Calculated properties

## Cu3Au-type ScIr3
DFT-LDA results
density of states within about 0.2 eV of the Fermi level: 0.989 states/eV per atom
mean Fermi velocity: 4.176 10⁵ m/s
shear modulus (Hill average): 135.7 GPa
Young's modulus (Hill average): 351.9 GPa
elastic constant C11: 394.5 GPa
elastic constant C12: 236.3 GPa

## Sn3Se4Te2 (space group P-6m2, hexagonal)
rSCAN results
remark: doubtful
density of states within about 0.2 eV of the Fermi level: 0.413 states/eV per atom

## BaNiGa2 (space group Cmcm)
HSE results
density of states within about 0.2 eV of the Fermi level: 0.432 states/eV per atom

## ordered NbW0.8Mo0.2 (space group P4/mmm, tetragonal)
optB88-vdW results
density of states within about 0.2 eV of the Fermi level: 0.638 states/eV per atom

## Al8Pb (space group I4/mmm, tetragonal), using the Al8Ge cell parameters
r²SCAN results
density of states within about 0.2 eV of the Fermi level: 0.383 states/eV per atom

## YSn3 (space group Cmcm), at 2 GPa
r²SCAN+SOC results
density of states within about 0.2 eV of the Fermi level: 0.357 states/eV per atom

## TiTaIrNi5 (space group Pmm2), -0.5% biaxial strain in the (010) plane
r²SCAN results
remark: doubtful: the average over energy may be far from the value at the Fermi level itself, and can even change the other way
density of states within about 0.2 eV of the Fermi level: 0.305 states/eV per atom

## MnFe3Co2Pd4 (space group Pmm2, orthorhombic)
r²SCAN results
density of states within about 0.2 eV of the Fermi level: 0.697 states/eV per atom
spin polarisation near the Fermi level: -62.28 %
largest spin moment on one atom: 3.683 μB

## Co2PdGeSi2 (space group P4/mmm, tetragonal), P = 12 GPa
optB86b-vdW results
density of states within about 0.2 eV of the Fermi level: 0.667 states/eV per atom
spin polarisation near the Fermi level: -35.80 %
largest spin moment on one atom: 0.434 μB

## Bi3S4 (space group R-3m, rhombohedral), +1.6% biaxial strain parallel to (0001), zero out-of-plane strain
HSE06+D3(BJ) results
density of states within about 0.2 eV of the Fermi level: 0.293 states/eV per atom
energy relative to the unstrained cell: 5.874 meV/atom
mean in-plane stress, positive in tension: 2.251 GPa

## LuScMn4C4 (space group F222, orthorhombic), biaxial ε∥ = +1.2%, (001) plane
r²SCAN+SOC results
density of states within about 0.2 eV of the Fermi level: 0.714 states/eV per atom

## VNb2Mo4 (space group R3m, rhombohedral)
HSE results
density of states within about 0.2 eV of the Fermi level: 0.697 states/eV per atom

## Ti2Au4Cd3 (space group P-3m1)
DFT-LDA results
density of states within about 0.2 eV of the Fermi level: 0.661 states/eV per atom

## Mo2Co3Al (space group Cmmm, orthorhombic)
DFT-LDA results
density of states within about 0.2 eV of the Fermi level: 0.810 states/eV per atom

## Hf2CrN (space group P63/mmc)
r²SCAN results
remark: not the ground state
density of states within about 0.2 eV of the Fermi level: 0.582 states/eV per atom
spin polarisation near the Fermi level: 23.59 %
largest spin moment on one atom: 3.097 μB

## Ti2RuNi2Si5 (space group P4/mmm)
GGA-PBEsol results
density of states within about 0.2 eV of the Fermi level: 0.516 states/eV per atom

## CrRh (space group Pmma)
GGA-PBEsol results
density of states within about 0.2 eV of the Fermi level: 0.999 states/eV per atom
mean Fermi velocity: 3.512 10⁵ m/s

## IrCo2AgAl4 (space group R-3m, rhombohedral)
HISS results
density of states within about 0.2 eV of the Fermi level: 0.473 states/eV per atom

## Ti8Ir (space group I4/mmm), at 12 GPa
SOGGA11 results
density of states within about 0.2 eV of the Fermi level: 1.741 states/eV per atom

## scandium disilicide (space group Cmcm, orthorhombic), shear strain of +1.5% between the [010] and [100] directions
GGA-PBEsol results
density of states within about 0.2 eV of the Fermi level: 0.370 states/eV per atom
energy relative to the unstrained cell: 0.981 meV/atom
shear stress: 1.278 GPa

## TiRu4In (space group F-43m, cubic)
HSE results
density of states within about 0.2 eV of the Fermi level: 0.656 states/eV per atom

## UPtSn (space group P-62m), +0.5% uniaxial strain along [1-100]
DFT-LDA results
density of states within about 0.2 eV of the Fermi level: 2.603 states/eV per atom
spin polarisation near the Fermi level: 71.73 %
largest spin moment on one atom: 2.162 μB

## In2AgSb (space group Amm2, orthorhombic), using the In2AuSb cell parameters
r²SCAN results
remark: doubtful
density of states within about 0.2 eV of the Fermi level: 0.322 states/eV per atom

## AuGaTe2 (space group I4/mcm, tetragonal)
DFT-LDA results
density of states within about 0.2 eV of the Fermi level: 0.581 states/eV per atom